crystal; space group; method; remark; degree of spin polarisation around EF [%]
monoclinic HFeOSe; Pm; DFT-r2SCAN; doubtful; 13.39